DFT results

Formula	System	Theory	Remark	Lowest helium ion kinetic energy that can impart the threshold recoil [eV]	Lowest neon ion kinetic energy that can impart the threshold recoil [eV]	Lowest argon ion kinetic energy that can impart the threshold recoil [eV]	Lowest krypton ion kinetic energy that can impart the threshold recoil [eV]	Lowest xenon ion kinetic energy that can impart the threshold recoil [eV]	Electron beam energy at the knock-on threshold [keV]
fluorinated monoclinic-HfO2(001) slab with 7.6 bridging F atoms/nm²	recoil ejection of O from the surface, kick 25° from the outward normal at a random open azimuth to the O atom, which has 2 O-Hf bonds to the surface and lies 0.21 Å below the highest atom, 1.06 nm² cell at 0 K	r²SCAN molecular dynamics	not checked against measurements; a weaker kick sends it skimming sideways, and might free it in the end; from the kinematics of one elastic head-on hit from behind, so not a sputtering threshold	20.0	13.0	15.7	23.8	33.1	86.3